{"compound": "NbTi2Ru", "space_group": "P4/mmm", "method": "DFT-r2SCAN", "average volume per atom [Å³ per atom]": 16.0}
{"compound": "Pd2AgSn2", "space_group": "P-3m1, trigonal", "method": "DFT-r2SCAN", "density of states within about 0.2 eV of the Fermi energy [states/eV per atom]": 0.289, "direction-averaged Drude plasma frequency [eV]": 5.567, "free-carrier plasma energy in the ab plane [eV]": 5.645, "Drude plasma frequency for light polarized along c [eV]": 5.406, "direction-averaged resistivity scaling figure of merit (ρ0λ) [10⁻¹⁶ Ω m²]": 15.12, "resistivity–mean free path product in the basal plane [10⁻¹⁶ Ω m²]": 14.51}
{"compound": "C11b molybdenum digermanide", "system": "-2.4% uniaxial strain along [100]", "method": "DFT-HSE06", "frequency of the lowest Γ-point optical mode (negative values denote imaginary frequencies) [cm⁻¹]": 198.1}
{"compound": "Rh2B", "space_group": "Pnnm, orthorhombic", "method": "DFT-PBEsol", "longitudinal acoustic velocity (polycrystalline average) [km/s]": 5.881, "transverse sound velocity vt of the polycrystalline aggregate [km/s]": 2.566, "Debye temperature derived from elastic moduli [K]": 379.6}
{"compound": "Ca2ZnO2Br2", "space_group": "C2/m", "method": "RPA@r²SCAN", "ΔHf [eV atom⁻¹]": -2.43}
{"compound": "Al3PAs2", "space_group": "Imm2, orthorhombic", "method": "DFT-PBEsol", "K0 [GPa]": 77}
{"compound": "Sn3GeO8", "space_group": "Immm", "method": "DD-RSH-CAM", "computed energy band gap [eV]": 4.32}
{"compound": "La6N4SeS", "space_group": "C2/m", "method": "DFT-HSE06", "density of states within about 0.4 eV of the Fermi energy [states/eV per atom]": 0.194}